Within r²SCAN-L, WSiC2 (R3m) is found to have a near-Fermi-level density of states (DOS, window half-width ≈ 0.2 eV) of 0.397 states/eV per atom and a ⟨v_F⟩ of 3.384 10⁵ m/s.
Cd6ZnS7 (R3m) was studied in DFT-PBEsol, where its bulk elastic modulus equals 63 GPa.
Within DFT-PBEsol, beta-Mg3As2 is found to have a formation energy of -0.6 eV per atom. In the lab, Mg3As2 (phase not stated) shows a formation enthalpy of -440 kJ/mol (298 K, Knudsen effusion mass spectrometry).
Within rev-vdW-DF2, Li5NbO5 (C2/m) (remark: doubtful: it includes the strain energy of another functional's geometry) is found to have a formation energy of -2.5 eV per atom.